breakdown of SiH(CH$_{3}$)$_{2}$ already adsorbed on molybdenum (110) into SiHCH$_{3}$* and CH$_{3}$* was studied in rev-vdW-DF2, where its length of the breaking Si-C bond in the transition state equals 2.36 Å, its rigid-slab imaginary frequency at the first-order saddle point, given as a positive number equals 203 1/cm, its net atomic Bader charges summed over the adsorbate in the transition state equals -0.59 e and its zero-point vibrational energy correction to the forward reaction barrier equals -0.06 eV.
an extra Li atom in amorphous Nb2O5 (charge +1, mean over cells) was studied in DD-PBE0 on r2SCAN geometries (remark: not checked against measurements; a learned potential made the glass), where its migration barrier over 10 Å from the lowest-energy site equals 0.82 eV.
Within RPBE//rev-vdW-DF2, the reaction Al(CH3)Cl* → AlCl* + CH3* on Co(0001) (remark: no saddle, as the path falls straight to the products) is found to have a proposed-path barrier height above the adsorbed initial state of 0.42 eV.
A Cl-for-O substitution in zircon-type ZrSiO$_{4}$ was studied in r2SCAN with HSE06 band edges (remark: this method missed its lab check on levels), where its ZPL (h⁺ capture at q = -1) equals 4.70 eV, its Franck–Condon shift for hole capture at charge -1 equals 1.59 eV, its average vibrational quantum for hole capture by a center of charge -1 equals 82 meV, its lower-bound Huang-Rhys factor for capture of a hole by the defect with charge -1 equals 19.4, its classical barrier ΔE$_{b}$ for non-radiative hole capture in the -1 charge state equals 1.53 eV and its emission linewidth at 300 K for hole capture by the -1 charge state equals 0.89 eV.
Within r2SCAN ΔSCF on r2SCAN+rVV10 geometries, an N atom (bonded to 3 C, and to Ti of the surface) of intact adsorbed NMe3 on clean TiN(100) (coverage 0.86 per nm²) (remark: its lab check passed, but had no case like this; the hole is probably overscreened in this small cell) is found to have a N 1s core-level binding energy (CLBE, Fermi-level reference, aligned to one measured peak) of 401.47 eV, an E$_{B}$(N 1s) − E$_{B}$(substrate N 1s) of 4.25 eV and a final-state contribution to the N 1s core-level shift relative to the substrate peak of 1.95 eV.
Within HISS, Ti on Hf's site near the interface of amorphous HfO2 on amorphous SiO2 (0.4 Å into the amorphous HfO2 from interface 2, at a site bonded to 7 O) (remark: one site in one model; shallow levels aren't counted; includes a wider rearrangement of the stack) is found to have a q(E$_{F}$ = E$_{VBM}$), a-HfO$_{2}$ of 0.00 e and a thermodynamically stable charge state for E$_{F}$ at the a-HfO$_{2}$ CBM of -4 e.
Within r²SCAN, diffusion of the Si vacancy along the (114)[1-10] symmetric tilt grain boundary in C11b WSi2 (remark: not checked against measurements) is found to have a migration barrier E$_{m}$, [1$\bar{1}$0] direction of 0.46 eV, a migration barrier E$_{m}$, [22$\bar{1}$] direction of 2.24 eV, an excess migration barrier over bulk for the easiest direction of -0.23 eV and a migration barrier in the easiest direction minus the bulk's, plus the segregation energy of -2.38 eV.
Cl at the Σ5 (210)[001] symmetric tilt grain boundary in fcc Cu (substituting for Cu, 7.0 solute atoms per nm²) was studied in PBEsol + Landauer transport (remark: the same calculation in r2SCAN missed its lab check on pure metals' clean boundaries; the solute changed the boundary's structure; the solute may have parted the grains; may not be converged), where its increase in resistance-area product over the clean boundary equals 3.86 fΩ m², its area-specific resistance equals 4.00 fΩ m², its average electron reflection coefficient equals 82.3 % and its ballistic Landauer conductance per unit area equals 0.2056 ×10¹⁵ S/m².
the process CoS$_{2}$(g) + e⁻ → CoS(g) + S⁺(g) + 2e⁻ was studied in ωB97M-V//ωB97X-D3(BJ) (remark: not checked against measurements; a ground state's spin is unsure), where its thermochemical threshold E$_{th}$(0 K) equals 12.95 eV.
the electron-attachment-induced cleavage of vapor-phase PFCl into neutral PF and the atomic chlorine anion was studied in PBE0-D3(BJ)//ωB97X-D3(BJ) (remark: not checked against measurements), where its thermochemical threshold E$_{th}$(0 K) equals 0.04 eV.
monoclinic (P21/c) ZrO2 with Si on 12.5% of the cation sites, with the dopants filling adjacent cation planes in turn, normal to the polar phase's c axis (stress-free, Zr28Si4O64 cell) was studied in HSE06 on r2SCAN+rVV10 geometries (remark: not checked against measurements; the monoclinic phase is strongly distorted), where its calculated VBM–CBM gap (counting any defect levels) equals 5.3 eV.
wurtzite AlN alloyed with B at 4.17% of the cation sites ((0001) film at 0% biaxial strain, one quasi-random Al46B2N48 cell) was studied in DFT-LDA (remark: the same calculation in r2SCAN+rVV10 missed its lab check), where its electromechanical coupling coefficient k_t² equals 7.5 %.
the reaction HCl* → Cl* + H* on Si-terminated tetragonal MoSi2(112) precovered with 9.7 N per nm² (1.24 nm² cell) was studied in r2SCAN+rVV10//rev-vdW-DF2 (remark: not checked against measurements; the surface itself rearranges; an adsorbed state may be short-lived; only a state on top of the layer, and a chemisorbed one may have been missed; the layer rearranges into a lower form than its reference; the layer has a lower arrangement that the search missed; may include a further rebuilding of the surface), where its energy change of the surface reaction, each species adsorbed on its own equals -2.24 eV.
An In atom (neighbours O at 2.13, 2.14, 2.16 and 2.17 Å; H at 1.84 Å; nearest metal In at 3.17 Å; 1.84 Å from the defect) at an O vacancy holding two H (charge 0; as two H on metals; the missing O was bonded to 4 In; nearest metals In at 2.2 Å, In at 2.2 Å, In at 2.2 Å, In at 2.3 Å and In at 3.7 Å) in amorphous In-Ga-Zn oxide (In:Ga:Zn = 4:1:1) was studied in LAK ΔSCF on r2SCAN geometries (remark: not checked against measurements; a learned potential made the glass; includes a lasting rearrangement of the glass), where its ΔE$_{B}$(In 3d) with respect to the pristine-film In average equals 0.35 eV.
a free-standing (010) film of 5 cation layers cut from antipolar orthorhombic (Pbca) HfO2 (indexed on a 10.0 × 5.2 × 5.0 Å cell, bare) was studied in r2SCAN+rVV10 (remark: not checked against measurements), where its tensile surface stress along the 5.04 Å in-plane lattice vector (compression negative) equals -2.26 N/m, its surface stress perpendicular to the 5.04 Å cell edge (tensile positive) equals -4.47 N/m and its surface shear stress magnitude along the 5.04 Å cell vector equals 0.00 N/m.
Within a collision-limit estimate on r2SCAN-D4//PBE0-D3(BJ), the gas-phase reaction GeHBr3 → GeBr3 + H (remark: not checked against measurements) is found to have a log₁₀ of the upper-bound high-pressure-limit rate coefficient in s⁻¹ at 200 °C of -15.8, a log₁₀ of the upper-bound high-pressure-limit rate coefficient in s⁻¹ at 300 °C of -10.1 and a log₁₀ of the upper-bound high-pressure-limit rate coefficient in s⁻¹ at 400 °C of -6.1.